| formula | case | method | Seebeck coefficient at 300 K and a carrier concentration of 1e+18 cm⁻³ [μV K⁻¹] | Seebeck coefficient at 300 K and a carrier concentration of 1e+19 cm⁻³ [μV K⁻¹] | Seebeck coefficient at 300 K and a carrier concentration of 1e+20 cm⁻³ [μV K⁻¹] | Seebeck coefficient at 300 K and a carrier concentration of 1e+21 cm⁻³ [μV K⁻¹] |
|---|---|---|---|---|---|---|
| rhombohedral aluminum carbide | hole transport | HSE06+SOC | 662 | 464 | 268 | 89 |